First-principles data

Ti3Cu [#221] (under biaxial strain of -1% in the (110) plane) was studied in SevenNet-0 (machine-learned potential), where its strain energy equals 1.194 meV atom⁻¹ and its half-trace of the in-plane stress tensor (compression negative) equals -1.206 GPa.
Within PET-MAD-S 1.6 (machine-learned potential), SrCaIn2Al2Te8 [#89] is found to have a formation energy per atom of -0.9 eV per atom.